Computed values

Within r²SCAN, the 99Ru Mössbauer spectrum of tetragonal scandium ruthenium germanide Sc5Ru4Ge (P4/mmm) is found to have a mean IS (vs. metallic Ru) of -0.13 mm/s.